Calculated properties

HfZrTiAl (space group I4̄m2) / r2SCAN / Drude plasma energy ħΩ_p 2.92 eV / Fermi velocity v_F (rms) 2.25 ×10⁵ m/s / bulk resistivity × electron mean free path 14.9 ×10⁻¹⁶ Ω m² / ħω_p,min 1.81 eV / maximum plasma frequency 3.34 eV / resistivity–mean free path product along the best axis 11.8 ×10⁻¹⁶ Ω m²